Simulation summary

Al3Zr (I4/mmm), Ni on Al's site, the 4e Al site, D023 structure
functional: PBEsol + defect scattering theory
remark: not checked against measurements
isotropic average of the dilute-limit defect resistivity per at.%: 15.1 μΩ cm per at.%